First-principles data

* 1H-CaAlSi(11$\bar{2}$0) slab, 6.3 Å slab: PBEsol work function 4.06 eV
* RuRh$_5$(100) slab in C2/m, no. 12, 17.0 Å slab: PBEsol work function 5.11 eV
* CoCuAl$_2$, slab cut parallel to the (110) plane, ca. 10 Å thick: PBE work function 4.71 eV
* Sc$_4$S$_3$Se$_3$, point defect $\mathrm{V_{S}}^{0}$ (3-fold site) in a sheet, simulation box of 20 atoms: HSE06 (remark: doubtful) work function 4.51 eV
* NaCl-type scandium monocarbide(001) slab, 13.9 Å slab: BLYP work function 3.77 eV
* PdTeSe(010) slab in P2$_1$/c, no. 14, 9.6 Å slab: r²SCAN work function 4.90 eV
* SrCuZnGe$_2$(100) slab in I$\bar{4}$m2, no. 119, 4.2 Å slab: PBEsol work function 3.68 eV
* Na$_6$SiTe(11$\bar{2}$0) slab in P$\bar{6}$m2, no. 187, 8.0 Å slab: LDA work function 3.06 eV
* MoRu(11$\bar{2}$0) slab in P$\bar{6}$m2, no. 187, 8.2 Å slab: PBEsol work function 4.26 eV
* MgCuAl$_2$(001) slab in Cmcm, no. 63, 7.0 Å slab: rev-vdW-DF2 work function 4.08 eV
* Au$_2$AgSn(001) slab in Cmcm, no. 63, 4.9 Å slab: r2SCAN+D3(BJ) work function 4.51 eV
* L12 LuPd$_3$(111) slab, 6.9 Å slab: rev-vdW-DF2 work function 4.43 eV
* CaAu$_2$Cd(110) slab in Fm$\bar{3}$m, no. 225, 9.7 Å slab: PBEsol work function 3.42 eV
* IrPdGe(100) slab in P4/nmm, no. 129, 3.9 Å slab: PBE work function 4.95 eV
* WTaSe$_4$, two-dimensional structure: PBE (remark: doubtful) work function 5.35 eV
* L10 NiCu(110) slab in P4/mmm, no. 123, 7.0 Å slab: WC work function 4.84 eV
* lautite (CuAsS) in Pnma, (010) surface, 7.5 Å film: PBE+D3(BJ) work function 5.03 eV
* niobium monoarsenide(100) slab in I4$_1$md, no. 109, 5.2 Å slab: HSE03 (remark: doubtful: the k-mesh, or the interpolation on it, may be too coarse) work function 4.54 eV
* TaMoN$_2$(11$\bar{2}$0) slab in P3m1, no. 156, 7.7 Å slab: PBEsol work function 4.01 eV
* CaBe2Ge2-type LaNi$_2$As$_2$(100) slab, 4.2 Å slab: PBEsol work function 4.03 eV
* Zr$_3$CN$_2$(10$\bar{1}$0) slab in P$\bar{3}$m1, no. 164, 8.5 Å slab: PBEsol work function 3.63 eV
* SrCu$_2$Sb$_2$(110) slab in P4/nmm, no. 129, 9.0 Å slab: optB86b-vdW work function 4.18 eV
* MnFeCl$_4$ in C2/m, no. 12, two-dimensional structure, 1 monolayer: PBE work function 5.34 eV
* SnGeSb$_2$(110) slab in I$\bar{4}$2d, no. 122, 11.5 Å slab: PBEsol work function 4.16 eV
* WTe2, Bi substituting for W in a sheet, under -0.75% of biaxial strain in its plane, 8.33% Bi: revPBE work function 4.25 eV
* L12 TiZn$_3$(111) slab in Pm$\bar{3}$m, no. 221, 4.5 Å slab: optB86b-vdW work function 4.53 eV
* columbium, slab cut parallel to the (110) plane, ca. 12 Å thick: PBEsol work function 4.60 eV
* Sc$_2$Bi$_2$As$_3$I$_3$ in C2/m, no. 12, two-dimensional structure, 1 monolayer: PBE+D3(BJ) work function 5.01 eV
* platinum(IV) selenide, point defect $\mathrm{Bi_{Pt}}$ in a sheet, 25% Bi doping: PBEsol work function 5.00 eV
* iridium(IV) oxide, slab cut parallel to the (100) plane, ~11 Å thick, outermost O replaced by Se: PBEsol work function 4.99 eV
* In$_2$AsSb(010) slab in Cm, no. 8, 5.7 Å slab: PBE work function 4.33 eV
* MoN in I4/mmm, (110) surface, 6.0 Å film: PBE work function 3.71 eV [experimental value: MoN (phase not stated): work function = 5.33 eV (capacitor top electrode material)]